Computed values

compound & symmetry & system & method & remark & substitutional energy [eV] \\
\hline
ordered Mo0.5W0.5STe & #187 & Nb_Mo center, 1 in 4 & LDA & doubtful: it includes the strain energy of another functional's geometry & -0.46 \\
ordered Pb2SnS1.5Se1.5 & #1 & Ga_Pb center (site 4 of 4), 1 in 8 & r²SCAN & doubtful & 1.14 \\
MgLaCoAl2 & P4/mmm & Ni substituting for Co, 1 in 8 & BEEF-vdW & doubtful: it includes the strain energy of another functional's geometry & -0.05 \\
ordered RuGe0.25Si0.75 & #123 & Ga_Ge center, 1 in 4 & r2SCAN+SOC & doubtful & -0.62 \\
Pd12Au3Bi & #123 & Ag_Pd center (site 3 of 5), 1 in 24 & LDA & doubtful: it includes the strain energy of another functional's geometry & -0.11 \\
Ta3W2Mo2P7 & #156 & Mn_W center (site 1 of 2), 1 in 6 & mBEEF & doubtful: it includes the strain energy of another functional's geometry & 0.71 \\
GaSiTe4 & #82 & Al_Ga center, 1 in 8 & PET-OMAD-S (machine-learned potential) & doubtful: the cell isn't fully relaxed & -0.22 \\
enargite-type Cu3PSe4 & - & Co_Cu center (site 2 of 2), 1 in 12 & HSE06 & doubtful: it includes the strain energy of another functional's geometry & -0.05 \\